Simulation summary

W2PtNi (Pmm2) by MS-B86bl → heat of formation -0.11 eV/atom
ordered Cd0.5Zn0.5Sn0.5Ge0.5O2 (Pm) by r2SCAN+D3(BJ) (remark: doubtful) → static εr 18.6
ordered Cs0.5Rb0.5Al0.5Ga0.5S2 (C2) by DFT-HSE06 (remark: doubtful: it includes the strain energy of another functional's geometry) → formation energy referenced to the C2 phases of CsRbAl2S4 and CsRbGa2S4 0.990 meV atom⁻¹
Ba2TcH7 (Cm), under +2.25% shear between [001] and [010] by optB88-vdW → calculated smallest valence-to-conduction band gap at the same k-point 1.716 eV
BaSrCuZn (R3m) by DFT (LDA) → density of states N(E) averaged over approximately EF ± 0.2 eV 0.729 states/eV per atom
CaAg3Si2 (Cmmm) by DFT-PBEsol → volume 18.2 Å³/atom
magnesium metasilicate (R32) by DFT-HSE06 → calculated bandgap energy 7.25 eV; vs measured: MgSiO3 (enstatite, Pbca): band gap = 8.8 eV (300 K, normal-incidence specular reflectance)
TlSbF6 (C2/m) by DFT (LDA) (remark: doubtful: it includes the strain energy of another functional's geometry) → heat of formation -2.39 eV/atom